Simulation summary

DFT-HSE06 run on CaCuSeF [P4/nmm] finished: calculated VBM–CBM gap = 2.5 eV
r²SCAN+rVV10 run on Ge2As2Te5 [P-3m1] finished: calculated VBM–CBM gap = 0.3 eV